Computed values

1. Ca2In9Ga (P4/mmm), (100) surface, ending in 6 In over Ca2In3Ga and, on the other side, ending in Ca2In3Ga over 6 In: r²SCAN mean E_surf 0.51 J/m2, mean direction-averaged surface stress (tensile positive) 0.8 N/m
2. α-quartz SiO₂ (No. 154), interstitial Pt (Ptᵢ) diffusion, q=+2: HSE06 migration energy along [0 0 1] 0.72 eV